Simulation summary

Compound, Symmetry, Functional, Enthalpy of formation [eV atom⁻¹]
C10H14O3Se, No. 2, r²SCAN+rVV10, -0.26
SrMn2F6, No. 12, r²SCAN+U, -3.35
Ni2RhGe, No. 123, r2SCAN, -0.25
K3WOS3Cl, No. 29, r²SCAN+rVV10, -1.66
BaCuNpSe3, P21/m, r²SCAN+rVV10, -1.70
V5W4Mo, No. 123, r2SCAN, -0.09
Zr2Ni2InSb, No. 6, r2SCAN, -0.70
Ir2MoGa, No. 123, r2SCAN, -0.41
Rb2CuPu3O12, P-1, r2SCAN, -2.22
Li4MgGa, No. 191, r2SCAN, -0.18
BaDy2CoO5, Pnma, r²SCAN+U, -3.18
Ca2YbTaO6, No. 7, r2SCAN, -3.34
LiTlP2O7, P21, r2SCAN, -2.09
Rb4GeWSe6, No. 1, r²SCAN+rVV10, -0.97
Ba2Sr3As4, P21/c, r²SCAN+rVV10, -1.38
Y2MgCu3Ge4, P-4m2, r2SCAN, -0.51
Au2AgSn, No. 59, r2SCAN, -0.04
Cr2Co9Ni, No. 123, r2SCAN, 0.12
SrCaMgZn, No. 99, r2SCAN, -0.12
Ti6AuZn, No. 200, r2SCAN, -0.25
CaCoP, No. 12, r2SCAN, -0.77
Pt6ZnSn, No. 123, r2SCAN, -0.38
Li2ReF6, No. 136, r2SCAN, -2.75
K2UO2Se2, No. 12, r2SCAN, -2.25
Cs2Ga2O(BO3)2, No. 14, r2SCAN, -2.33
SrCaCu2Si2, No. 164, r2SCAN, -0.40
CuZn2SeO6, No. 15, r²SCAN+U, -1.12
Y2SnSe4, No. 227, r²SCAN+rVV10, -1.62
C4H8CuN4O8, No. 15, r²SCAN+rVV10, -0.43
Na2Mn2USe6, C2/m, r²SCAN+rVV10, -1.17
Pd2CuAu3In3, No. 189, r2SCAN, -0.26
La2RhGa3, Cm, r2SCAN, -0.77